* a-SiO2 slab with 4.1 surface OH per nm², reaction Al(iBu)3 → AlC8H18* + C4H9* (Al(iBu)3 = triisobutylaluminium), in-plane cell area 1.45 nm²: rev-vdW-DF2//r²SCAN+rVV10 (remark: r2SCAN+rVV10 missed its lab check on barriers; one patch of a glass that a learned potential made; the slab has a lower form) transition-state energy relative to the adsorbed state 1.19 eV, transition-state energy relative to the separated reactants -0.11 eV
* Si(111), with one F on each top Si atom, etch step (*Si)3Si• + IF5(g) → (*Si)3SiF + IF4(g) (the dangling bond taking F from IF5), 1.15 nm² cell: r²SCAN+rVV10 (remark: this method missed its lab check on barriers; semilocal DFT tends to lower or remove radicals' barriers) intrinsic barrier from the adsorbed state 0.14 eV, transition-state energy relative to the separated reactants -0.25 eV, activation energy of the reverse reaction, measured from the adsorbed products 1.50 eV, overall activation barrier including product desorption (maximum energy increase from any state to a subsequent one) 0.14 eV